Zn2Ga2N2SO (space group Pm) | PBEsol+D3(BJ) (remark: doubtful: it includes the strain energy of another functional's geometry) | enthalpy of formation: -0.70 eV/atom
intermetallic AgSn (space group I4/m, tetragonal), (110)-oriented surface, 15.0 Å thick | DFT-HSE06 | computed band gap E$_{g}$: 0.00 eV
intermetallic FeZn$_{2}$Ga$_{6}$ (space group P-62m, hexagonal) | MS2 | computed band gap E$_{g}$: 0.00 eV
B20 nickel monosilicide, Fe$_\text{Ni}$ center, site fraction 1/16 | DFT-PBEsol (remark: doubtful: the average over energy may be far from the value at the Fermi level itself, and can even change the other way) | average DOS within approximately ±0.4 eV of the Fermi level: 0.345 states/eV per atom
intermetallic TiWMoAl$_{9}$ (space group Fmm2, orthorhombic), Zn$_\text{Al}$ center (next to 8 Al, 1 Mo, 1 Ti and 2 W), site fraction 1/27 | DFT-r2SCAN | average DOS within approximately ±0.4 eV of the Fermi level: 0.286 states/eV per atom
Ni$_{2}$PTe$_{2}$ (space group P6$_{3}$/mmc, hexagonal), Fe$_\text{Ni}$ center, site fraction 1/12 | r2SCAN+D3(BJ) | ΔE$_{sub}$: 0.63 eV
LaPd7As2 (space group I4/mmm), (100) surface, 8.3 Å film | DFT-HSE06 | computed band gap E$_{g}$: 0.00 eV
intermetallic Au$_{2}$Ag$_{4}$In$_{3}$Sn (space group Amm2, orthorhombic) | vdW-DF3-opt2 | average DOS within approximately ±0.4 eV of the Fermi level: 0.300 states/eV per atom
Ti$_{3}$SiN$_{2}$ (space group P6$_{3}$/mmc, hexagonal) | HISS | average DOS within approximately ±0.4 eV of the Fermi level: 0.269 states/eV per atom
Ir2InGa (space group P4/mmm), (110) surface, 10.5 Å film | DFT-PBEsol | average DOS within approximately ±0.2 eV of the Fermi level: 0.562 states/eV per atom
Y$_{8}$Sb$_{3}$Te$_{4}$ (space group C2/m, monoclinic), S$_\text{Te}$ center (site 3 of 3), site fraction 1/8 | PET-MAD-S 1.6 (machine-learned potential) | ΔE$_{sub}$: -1.24 eV
quaternary Heusler MnRhCoSn (space group F-43m, cubic), (110)-oriented surface, 4.3 Å thick | DFT-PBEsol | magnetic moment per atom: 1.20 μB per atom
ScCrO4 (space group I41/amd), (110) surface, 9.5 Å film | DFT-HSE06 | E$_{vac}$ − E$_{VBM}$: 5.99 eV
intermetallic Ti$_{2}$Fe (space group I4/mmm, tetragonal), (110)-oriented surface, 8.3 Å thick | DFT-r2SCAN | E$_{vac}$ − E$_{F}$: 4.12 eV
magnesium tin arsenide MgSn$_{2}$As$_{2}$, (11-20) thin film, ~8 Å thick, indexed on the ordered crystal's axes, outermost Sn replaced by Pb | DFT-PBEsol | E$_{vac}$ − E$_{CBM}$: 4.42 eV
4H-Ge (space group P63/mmc), Mo substituting for Ge (site 2 of 2), 1 in 32 | DFT-HSE06 | computed max. energy gap near E$_{F}$: 0.430 eV | computed energy gap between occupied and unoccupied states: 0.430 eV | M$_{tot}$ per cell: 2 μB | maximum spin magnetic moment on a single atom: 1.770 μB
thallium indium fluoride TlInF$_{3}$ (space group C2/m, monoclinic), (110)-oriented surface, 8.4 Å thick | DFT-HSE06 | E$_{vac}$ − E$_{VBM}$: 6.56 eV
TiAgAl2 (space group P4/mmm), neutral Ti-on-Ag antisite, 32-atom cell | DFT-r2SCAN | average DOS within approximately ±0.4 eV of the Fermi level: 0.547 states/eV per atom
intermetallic Ti$_{2}$Sn (space group P6$_{3}$/mmc, hexagonal), Au$_\text{Sn}$ center, site fraction 1/12 | DFT-r2SCAN | average DOS within approximately ±0.4 eV of the Fermi level: 0.877 states/eV per atom
zirconium titanium arsenide Zr$_{3}$TiAs$_{4}$ (space group P3m1, trigonal), (11-20)-oriented surface, 5.6 Å thick | DFT-PBEsol | computed band gap E$_{g}$: 0.00 eV
intermetallic RuPt$_{5}$Pd$_{4}$ (space group P4/mmm, tetragonal), (110)-oriented surface, 3.9 Å thick | DFT-HSE06 (remark: doubtful: it includes the strain energy of another functional's geometry) | surface energy γ: 1.94 J m-2
Ga$_{5}$NP$_{3}$As (space group R3m, rhombohedral) | DFT-r2SCAN | unit-cell edge length a: 3.769 Å | lattice parameter c: 46.11 Å | crystal density: 4.658 g/cc | mean nearest-neighbour (NN) spacing: 2.246 Å | shortest nearest-neighbor distance: 1.947 Å
cadmium tin zinc oxide CdSn$_{3}$Zn$_{2}$O$_{6}$ (space group Pm, monoclinic) | rVV10 | computed max. energy gap near E$_{F}$: 0.436 eV | computed energy gap between occupied and unoccupied states: 0.436 eV
magnesium gold antimonide MgAuSb, (110) thin film, ~11 Å thick, indexed on the ordered crystal's axes, outermost Mg replaced by Zn | DFT-HSE06 | E$_{vac}$ − E$_{F}$: 4.33 eV
Rb2TiBr4I2 (space group C2/m), (010) surface, 7.5 Å film | DFT-r2SCAN | computed E$_{g}$^dir: 1.601 eV
intermetallic BaSrAl$_{2}$ (space group Cmcm, orthorhombic), (100)-oriented surface, 9.0 Å thick | DFT-PBEsol | surface energy γ: 0.68 J m-2
intermetallic Zr$_{6}$NbAu (space group C2/m, monoclinic) | DFT-r2SCAN | unit-cell edge length a: 6.724 Å | length of lattice vector b: 6.723 Å | lattice parameter c: 8.313 Å
GeSi$_{11}$ (space group R3, rhombohedral), neutral H$_\text{i}$ center, in the silicon-rich limit, using a cell of 48 atoms | DFT-r2SCAN | formation energy: 1.70 eV
double perovskite strontium aluminum tantalate (space group Fm-3m, cubic), Ir$_\text{Ta}$ center, site fraction 1/4 | DFT-r2SCAN | unit-cell edge length a: 7.779 Å | average distance from the dopant site to its 6 nearest neighbors: 1.973 Å | per-atom volume change ΔV/V$_{0}$: -0.566 %
yttrium scandium gallium oxide Y$_{5}$ScGa$_{2}$O$_{2}$ (space group Amm2, orthorhombic) | TASK | average DOS within approximately ±0.4 eV of the Fermi level: 0.559 states/eV per atom
intermetallic ScNiCu (space group Cmcm, orthorhombic), (100)-oriented surface, 5.9 Å thick | DFT-HSE06 | average DOS within approximately ±0.2 eV of the Fermi level: 0.433 states/eV per atom
Al$_{3}$Sc$_{6}$In$_{2}$GaN$_{12}$ (space group P-1, triclinic) | DFT-PBEsol | hole eff. mass (directional harmonic avg.): 0.695 m0 | alloy formation enthalpy from the P2/m parent compounds AlSc$_{2}$InN$_{4}$ and AlSc$_{2}$GaN$_{4}$: 6.272 meV atom⁻¹